First-principles data

δ-Ni$_2$Si was studied in r²SCAN+D4, where its isotropic shear modulus equals 75.4 GPa, its isotropic Young's modulus equals 203 GPa, its isotropic Poisson's ratio equals 0.348, its elastic constant C11 equals 268 GPa, its elastic constant C12 equals 166 GPa and its elastic constant C13 equals 160 GPa. As measured, it has a Young's modulus of 160.88 GPa.
sillenite-type Bi$_{12}$GeO$_{20}$ was studied in revPBE+D3, where its isotropic shear modulus equals 34.7 GPa, its isotropic Young's modulus equals 87.4 GPa, its isotropic Poisson's ratio equals 0.258, its elastic constant C11 equals 126 GPa, its elastic constant C12 equals 27.4 GPa and its elastic constant C13 equals 27.4 GPa. In the lab, it shows a shear modulus of 34.95 GPa (cubic, single crystal, 295 K, Hill average of single-crystal constants, adiabatic, resonance), a Young's modulus of 82 GPa, a Poisson's ratio of 0.216 (cubic, single crystal, 295 K, Hill average of single-crystal constants, adiabatic, resonance), a C11 of 125 GPa (cubic, single crystal, 298 K) and a C12 of 29.42 GPa (single crystal).